Simulation summary

At the GGA-PBE level, a thin film exposing the (010) face of CoNiSi₂ (film thickness ~12 Å, plane indexed on the ordered lattice) shows a D(E) averaged from about 0.2 eV below to about 0.2 eV above E_F of 0.500 states/eV per atom.
According to LDA (VWN), the (100) surface plane of Ag₂NiSn (P4/nmm) (t_film = 8.3 Å) has a D(E) averaged from about 0.2 eV below to about 0.2 eV above E_F of 0.437 states/eV per atom.
According to r²SCAN, the (111) surface plane of L12 Co₃Pt (t_film = 4.2 Å) has a D(E) averaged from about 0.2 eV below to about 0.2 eV above E_F of 0.866 states/eV per atom, a degree of spin polarisation around E_F of -61.08 % and a highest spin magnetic moment among all atomic sites of 2.072 μ_B.
At the rev-vdW-DF2 level, a 2D sheet of TiPtSe₂Te₂ (Cm) (3 ML) shows a D(E) averaged from about 0.2 eV below to about 0.2 eV above E_F of 0.252 states/eV per atom.
According to GGA-PBE, the (010) surface plane of WTiO₄ (Cmmm) (t_film = 10.4 Å) has a D(E) averaged from about 0.2 eV below to about 0.2 eV above E_F of 0.712 states/eV per atom.
At the GGA-PBE level, the (010) surface plane of Ni₂GeSi (P2₁/m) (t_film = 5.1 Å) shows a D(E) averaged from about 0.2 eV below to about 0.2 eV above E_F of 0.507 states/eV per atom.
At the GGA-PBE level, the (11-20) surface plane of NbMoN₂ (P-6m2) (t_film = 4.4 Å) shows a D(E) averaged from about 0.2 eV below to about 0.2 eV above E_F of 0.704 states/eV per atom.
According to vdW-DF-C09, the (111) surface plane of IrSi₂ (Fm-3m) (t_film = 9.8 Å) has a D(E) averaged from about 0.2 eV below to about 0.2 eV above E_F of 0.600 states/eV per atom.